## Sr impurity in GaN
VASP (HSE06 on PBE+U geometries) results
defect energy level relative to the valence band maximum: 1.078 eV
hole-capture barrier energy: 0.207 eV
log₁₀ Cp: -7.83 cm³/s
Cn,rad: 0.0958 10⁻¹³ cm³/s

## Sr in a 5 nm thick Ga₁₉In₁₇N₃₆ layer
VASP (PBE+U) results
defect energy level relative to the valence band maximum: 0.7518 eV
electron capture barrier: 0.141 eV
log10(τ_SRH): -8.40 s
IQE at 1000 A/cm²: 27.7 %

## Zn in AlN
VASP (HSE06 on PBE+U geometries) results
defect energy level relative to the valence band maximum: 0.9162 eV
EPL: 4.15 eV

## Sr in 1000 nm of Ga21In15N36, doped to 1e18 cm⁻³
HSE06 with charge correction, band edges from PBE+U corrected to HSE06 results
defect energy level relative to the valence band maximum: 0.7781 eV

## Ca in 800 nm of Ga20In16N36, doped to 4e17 cm⁻³
VASP (PBE+U) results
defect energy level relative to the valence band maximum: 0.4694 eV
log10(τ_SRH): -5.68 s
open-circuit voltage (VOC): 1.44 V
power conversion efficiency: 20.1 %
log₁₀ of the dark current density J_dark: -24.8 A/cm²